| formula | space group | system | method | remark | result |
|---|---|---|---|---|---|
| diffusion of the interstitial C in bulk RuAl | - | - | DFT-PBEsol | the same calculation in r2SCAN missed its lab check | energy barrier for migration 1.73 eV |
| hexagonal WC | P-6m2 | Sb diffusion by exchange with a vacancy, substitutional on the C site, paired with V_C | optB86b-vdW on r2SCAN geometries | not checked against measurements; activation energies built on it missed their lab check | barrier to migration parallel to the (001) plane 3.92 eV; upper-bound activation energy for migration in three dimensions 5.58 eV; highest transition-state energy among the impurity hops, referenced to the ground-state impurity–vacancy complex 3.92 eV |
| NbAl3 | I4/mmm | La migration by the vacancy mechanism, on Al's site, paired with a vacancy of Al | DFT (r2SCAN) | not checked against measurements; activation energies built on it missed their lab check | barrier to migration parallel to the (001) plane 2.70 eV; upper-bound activation energy for migration in three dimensions 3.18 eV; highest transition-state energy among the impurity hops, referenced to the ground-state impurity–vacancy complex 2.70 eV |
| trigonal W<sub>2</sub>C | P-31m | Ge diffusion by exchange with a vacancy, substitutional on the W site, paired with V_W | PBEsol on r2SCAN geometries | not checked against measurements; activation energies built on it missed their lab check | diffusion barrier along [001] 3.16 eV; upper-bound activation energy for migration in three dimensions 3.68 eV; highest transition-state energy among the impurity hops, referenced to the ground-state impurity–vacancy complex 3.02 eV |
| diffusion of the pair of substitutional Ni and a vacancy on Al sites in bulk θ-CuAl2 | - | - | RPBE | not checked against measurements | energy barrier for migration 0.79 eV |
| cubic ScAl | Pm-3m | Nb diffusion by exchange with a vacancy, substitutional on the Sc site, paired with V_Sc | PBEsol on r2SCAN geometries | not checked against measurements; the whole cell distorts, so it may depend on the cell's size; activation energies built on it missed their lab check | migration barrier in all three dimensions 1.84 eV; highest transition-state energy among the impurity hops, referenced to the ground-state impurity–vacancy complex 1.84 eV |
| cubic OsAl | Pm-3m | Sn diffusion by exchange with a vacancy, substitutional on the Al site, paired with V_Al | RPBE on r2SCAN geometries | not checked against measurements; an upper bound; activation energies built on it missed their lab check | migration barrier in all three dimensions 3.83 eV; highest transition-state energy among the impurity hops, referenced to the ground-state impurity–vacancy complex 3.34 eV |
| hexagonal TaSi<sub>2</sub> | P6<sub>2</sub>22 | vanadium diffusion by exchange with a vacancy, substitutional on the Ta site, paired with V_Ta | RPBE on r2SCAN geometries | not checked against measurements; an upper bound; activation energies built on it missed their lab check | migration barrier in all three dimensions 5.31 eV; highest transition-state energy among the impurity hops, referenced to the ground-state impurity–vacancy complex 5.04 eV |
| hexagonal Ti<sub>2</sub>AlN | P6<sub>3</sub>/mmc | Nb<sub>i</sub> migration | RPBE on r2SCAN geometries | not checked against measurements | barrier to migration parallel to the (001) plane 0.57 eV; highest saddle-point energy along the Nb diffusion path relative to bulk Nb 3.77 eV |
| ZrC | Fm-3m | Ge migration by the vacancy mechanism, on C's site, paired with a vacancy of C | RPBE on r2SCAN geometries | not checked against measurements; activation energies built on it missed their lab check | migration barrier in all three dimensions 2.75 eV; highest transition-state energy among the impurity hops, referenced to the ground-state impurity–vacancy complex 2.75 eV |
| Ni2Al3 | P-3m1 | Be migration by the vacancy mechanism, on Al's site, paired with a vacancy of Al | RPBE on r2SCAN geometries | not checked against measurements; an upper bound; activation energies built on it missed their lab check | barrier to migration parallel to the (001) plane 0.92 eV; upper-bound activation energy for migration in three dimensions 1.02 eV; highest transition-state energy among the impurity hops, referenced to the ground-state impurity–vacancy complex 0.92 eV |
| orthorhombic RhSi | Pnma | Ir diffusion by exchange with a vacancy, Rh-site species + V_Rh pair, cell setting with b < a < c | RPBE on r2SCAN geometries | not checked against measurements; activation energies built on it missed their lab check | diffusion barrier along [100] 2.75 eV; upper bound on the migration barrier within the (001) plane 2.99 eV; upper-bound activation energy for migration in three dimensions 3.49 eV; highest transition-state energy among the impurity hops, referenced to the ground-state impurity–vacancy complex 2.75 eV |